Computed values

Compound; Space group; System; Functional; Remark; Result
trigonal Zr3S2Te4; P3m1; Se_{S} defect (site 1 of 2), dopant: Se, 12.5%; v2-sregTM; doubtful: the k-mesh, or the interpolation on it, may be too coarse; density of states N(E) averaged over approximately E_F ± 0.4 eV 0.243 states/eV per atom
orthorhombic YSc4Hf; Amm2; Zr_{Y} defect, 1 in every 6 substituted; DFT (PBEsol); -; density of states N(E) averaged over approximately E_F ± 0.4 eV 1.476 states/eV per atom
hexagonal PbSe(10-10); P6_3/mmc; thickness t = 10.9 Å; DFT (PBEsol); -; γ_surf 0.3 J m⁻²
2H-TaS2; -; -; r2SCAN+rVV10; -; density of states N(E) averaged over approximately E_F ± 0.4 eV 0.612 states/eV per atom
akimotoite (MgSiO3); R-3; Au substituting for Si, 25% Au; DD-r2SCANH; -; "calculated E_gap (HOMO-LUMO) 3.925 eV; total magnetic moment per cell 1 μB; largest atomic spin magnetic moment 0.417 μB"
cubic MoZn3; Pm-3m; V_{Zn}^0 defect, supercell size: 32 atoms; PBEsol+DMFT; -; "largest long-lived d-shell local moment in the paramagnetic state 0.130 μB; largest equal-time local magnetic moment of any d shell 1.694 μB"
tetragonal ZrNbGa(100); P4/nmm; thickness t = 9.6 Å; hybrid DFT (HSE06); doubtful: it includes the strain energy of another functional's geometry; γ_surf 2.3 J m⁻²
monoclinic BaScAuS3(010); P2_1/m; thickness t = 7.8 Å; DFT (r2SCAN); -; γ_surf 0.4 J m⁻²